Simulation summary

We ran DFT-r2SCAN on hexagonal NbCrSi (P-62m, hexagonal) and found that its volume magnetization μ0M is 0.58 T and its spin polarization at the Fermi level is 28 %. We ran DFT-r2SCAN on tetragonal GaCrTaO₆ (P4₂nm, tetragonal) and found that its volume magnetization μ0M is 0.25 T.